DFT results

At the LDA level, ordered MgAl₁.₅In₁.₅ in C222 shows an electronic density of states near the Fermi level (within about 0.4 eV) of 0.390 states/eV per atom and a ΔH_mix relative to MgIn₃ (I4/mmm) and MgAl₃ (I4/mmm) of 53.23 meV per atom.